crystal & space group & system & theory & net magnetization [μ_B/atom] \\
\hline
monoclinic Co3Cu2 & C2/m, monoclinic & (100) biaxial strain, ε = -0.8% & AM05 & 0.9 \\